Computed values

CSi7 (space group Amm2), [100], [001] shear strain component = +1.12% | SCAN+rVV10 | density of states within about 0.2 eV of the Fermi level: 0.059 states/eV per atom | energy relative to the unstrained cell: 0.598 meV/atom | shear stress: 0.987 GPa
CdTa8 (space group I4/mmm) | r²SCAN+SOC | density of states within about 0.2 eV of the Fermi level: 0.849 states/eV per atom
Pd2Au2Sn (space group I4/mmm) | r2SCAN | density of states within about 0.2 eV of the Fermi level: 0.340 states/eV per atom | Drude plasma energy (mean over directions): 6.362 eV | Drude plasma energy (in the basal plane): 6.927 eV | Drude plasma energy (along c): 5.044 eV | resistivity times mean free path, ρλ (mean over directions): 11.16 10⁻¹⁶ Ω m² | resistivity times mean free path, ρλ (in the basal plane): 9.465 10⁻¹⁶ Ω m²
AuBaMg (space group P-6m2) | HSE06 | density of states within about 0.2 eV of the Fermi level: 0.559 states/eV per atom | mean Fermi velocity: 5.811 10⁵ m/s
PtRh4 (space group I4/m), lattice parameters set to Rh4Ni values | PBEsol | density of states within about 0.2 eV of the Fermi level: 1.252 states/eV per atom
LaPt2SrZn2 (space group P-3m1) | PBEsol+U (remark: doubtful) | density of states within about 0.2 eV of the Fermi level: 0.569 states/eV per atom
AgCuV2 (space group P4mm) | AM05 | density of states within about 0.2 eV of the Fermi level: 1.060 states/eV per atom | mean Fermi velocity: 2.685 10⁵ m/s
Au2InPd (space group P4/mmm) | LDA | density of states within about 0.2 eV of the Fermi level: 0.437 states/eV per atom | mean Fermi velocity: 6.816 10⁵ m/s
CuGa3Sc2 (space group P3m1), lattice parameters set to Sc2AuGa3 values | PBEsol | density of states within about 0.2 eV of the Fermi level: 0.271 states/eV per atom | Drude plasma energy (mean over directions): 2.520 eV | Drude plasma energy (in the basal plane): 2.847 eV | Drude plasma energy (along c): 1.687 eV | resistivity times mean free path, ρλ (mean over directions): 35.96 10⁻¹⁶ Ω m² | resistivity times mean free path, ρλ (in the basal plane): 28.76 10⁻¹⁶ Ω m²
PdScSn (space group F-43m), lattice parameters set to ScNiSn values | WC | density of states within about 0.2 eV of the Fermi level: 0.899 states/eV per atom | mean Fermi velocity: 3.447 10⁵ m/s
BaAu2In2 (space group I4/mmm) | r2SCAN | density of states within about 0.2 eV of the Fermi level: 0.564 states/eV per atom
CuLi2Sn (space group F-43m) | rev-vdW-DF2 | density of states within about 0.2 eV of the Fermi level: 0.251 states/eV per atom | mean Fermi velocity: 10.19 10⁵ m/s